Calculated properties

At the HSE level, K2MgCl2I2 in I4/mmm (at 0.5 GPa) shows a computed smallest direct gap of 4.774 eV and a median energy of the optical transitions of 9.279 eV.